Calculated properties

[r²SCAN] SrLaScO4 (#107): average electron effective mass = 0.73 m_0